compound; symmetry; theory; result
NaLi2Ga; Fm-3m; DFT-r2SCAN; "median-to-maximum ratio of the plasma frequencies along the three principal axes 1; solar absorptance of a flat surface 28 %; luminous transmittance in daylight (10 nm film) 68 %; plasmonic quality factor −ε1/ε2 at 633 nm 2.72; reflectance (633 nm) 79 %; variation of reflectance R with polarisation at 633 nm 0 points"
Pb₃BiTe₂; P3̄m1; r2SCAN+rVV10; "median-to-maximum ratio of the plasma frequencies along the three principal axes 1; solar absorptance of a flat surface 33 %; plasmonic quality factor −ε1/ε2 at 350 nm 1.86; reflectance (350 nm) 76 %; variation of reflectance R with polarisation at 350 nm 5 points"
PrNdTe₂; R3̄m; r2SCAN+rVV10; "median-to-maximum ratio of the plasma frequencies along the three principal axes 1; solar absorptance of a flat surface 42 %; plasmonic quality factor −ε1/ε2 at 800 nm 3.15; reflectance (800 nm) 82 %; variation of reflectance R with polarisation at 800 nm 0 points"
InSn4Sb5; R3m; r2SCAN+rVV10; "median-to-maximum ratio of the plasma frequencies along the three principal axes 0.91; solar absorptance of a flat surface 16 %; luminous transmittance in daylight (10 nm film) 14 %; plasmonic quality factor −ε1/ε2 at 633 nm 1.44; reflectance (633 nm) 84 %; variation of reflectance R with polarisation at 633 nm 1 points"